First-principles data

orthorhombic ScSeF [Cmcm] by DFT (r2SCAN) => formation energy -3.0 eV/atom
hexagonal cadmium selenide [P6_3/mmc] by PET-OMat-S (machine-learned potential) => formation energy -0.4 eV/atom; vs experimental value: CdSe (α, P63mc): formation enthalpy = -142.6 kJ/mol (298.15 K, Knudsen/torsion effusion)
tetragonal Zr4CN2 [I-4m2], fixed Nb4CN2 cell by HSEsol => density of states within about 0.2 eV of the Fermi level 0.500 states/eV per atom
SrLaIr [P3m1] by DFT (r2SCAN) => density of states within about 0.2 eV of the Fermi level 0.491 states/eV per atom, Drude plasma energy (mean over directions) 2.464 eV, Drude plasma energy (in the basal plane) 2.404 eV, resistivity times mean free path, ρλ (mean over directions) 34.90 10⁻¹⁶ Ω m², resistivity times mean free path, ρλ (in the basal plane) 40.16 10⁻¹⁶ Ω m², resistivity times mean free path, ρλ (along c) 27.66 10⁻¹⁶ Ω m²
BaCu4P2 [R-3m] by TM => density of states within about 0.2 eV of the Fermi level 0.277 states/eV per atom
cubic PdAlSn intermetallic [F-43m] by TPSS => density of states within about 0.4 eV of the Fermi level 0.323 states/eV per atom
KAgTiF6 [P312] by hybrid DFT (HSE06) => calculated band gap 4.6 eV
MgIn2Se2Te2 [C2] by AM05 => hole mass (harmonic mean over directions) 0.261 m_e
TaZrMn4 [F-43m] by DFT (LDA) => density of states within about 0.2 eV of the Fermi level 1.507 states/eV per atom, spin polarisation near the Fermi level 0.32 %, largest spin moment on one atom 0.518 μB
rhombohedral Ba2AuSi (barium gold silicide) [R3m] by hybrid DFT (HSE06) => elastic constant C13 3.16 GPa, elastic constant C33 24.69 GPa, elastic constant C44 1.23 GPa, Poisson's ratio (Hill average) 0.299
tetragonal ScZr2HgN (scandium zirconium mercury nitride) [P4/mmm] by hybrid DFT (HSE06) => density of states within about 0.2 eV of the Fermi level 0.425 states/eV per atom, shear modulus (Hill average) 91.32 GPa, Young's modulus (Hill average) 226.9 GPa, elastic constant C11 298.8 GPa, elastic constant C12 87.71 GPa, elastic constant C13 74.65 GPa
Pt3Si2 [R-3m] by MACE-MPA-0 (machine-learned potential) => volume 16 Å³/atom
tetragonal Cu2SrSiSe4 [I-42m] by MACE-MPA-0 (machine-learned potential) => lowest optical phonon at the zone centre (negative if imaginary) 27.97 cm⁻¹
trigonal Mo2Zn intermetallic [P-3m1], fixed Mo2Al cell by vdW-DF2 => density of states within about 0.2 eV of the Fermi level 0.398 states/eV per atom, mean Fermi velocity 5.791 10⁵ m/s
tetragonal SrLaNb2O6 (strontium lanthanum niobium oxide) [I-42m] by r²SCAN+rVV10 => density of states within about 0.2 eV of the Fermi level 0.355 states/eV per atom
tetragonal Ba2RbSbO [P4/mmm] by DFT (r2SCAN) => hole mass (harmonic mean over directions) 0.269 m_e